When substitutional gallium on the silicon site (Ga_Si) in TaZr2SiC4 (space group P3m1) (1 in 4) is calculated with HSE06 (remark: doubtful: it includes the strain energy of another functional's geometry), the substitution energy is 0.00 eV. When substitutional lead on the antimony site (Pb_Sb) in a sheet of GeSbTe3 (1 in 8) is calculated with r2SCAN+SOC (remark: doubtful: it includes the strain energy of another functional's geometry), the substitution energy is -0.04 eV. We ran LDA on the (110) surface of Si (space group Ia-3) (4.7 Å film, hydrogen-capped) and found that its calculated electronic band gap is 1.96 eV. When bulk Si (BC8, Ia-3) is measured, the band gap is 0.03 eV (direct). When MnSn4TeSe4 (space group I4/m) is calculated with HSE06 (remark: doubtful: it includes the strain energy of another functional's geometry), the energy relative to the composition-weighted average of MnSn4Te5 and MnSn4Se5 in their I4 forms is 10.14 meV atom⁻¹. When Mo substituting for Sb in Sc2SbSe (space group Pnma) (1 in 8) is calculated with LDA (remark: doubtful: it includes the strain energy of another functional's geometry), the substitution energy is 4.63 eV. When ZnMg2S2Te (space group Cmc21) is calculated with PBEsol, the density is 3.477 g/cm^3, the nearest-neighbor distance averaged over all atoms is 2.423 Å, the a is 12.15 Å, the unit-cell parameter b is 7.141 Å, the unit-cell parameter c is 6.733 Å and the average nearest-neighbor distance around Te (CN = 4) is 2.700 Å. When substitutional gallium on the aluminum site (Ga_Al) (site 6 of 6) in ordered AlP0.875As0.125 (space group Amm2) (1 in 16) is calculated with MN15, the calculated width of the largest electronic gap close to EF is 3.344 eV and the calculated energy of the lowest unoccupied state relative to the highest occupied state is 3.344 eV. We ran PBEsol on substitutional tin on the scandium site (Sn_Sc) in MoSc6O12 (space group R-3) (1 in 18) and found that its substitution energy is 5.65 eV. When the (11-20) surface of LaRh2CoGa4 (space group R-3m) (10.4 Å film) is calculated with HSE06, the WF is 4.04 eV. We ran PBEsol on Ru2MgBaO8 (space group I-4) and found that its calculated electronic band gap is 0.00 eV. When substitutional cadmium on the platinum site (Cd_Pt) in L12-ordered PtFe3 (1 in 8) is calculated with HISS (remark: doubtful: the cells may be in different spin or electronic states, so their differences needn't come from the stated change), the density of states within about 0.4 eV of the Fermi energy is 0.201 states/eV per atom, the spin polarisation in the vicinity of the Fermi level is -14.30 %, the total magnetic moment per cell is 76.5 μB and the highest spin moment of any atom is 3.236 μB. We ran PBEsol on Au3Lu (space group Pmmn) and found that its average volume per atom is 18.5 Å^3/atom.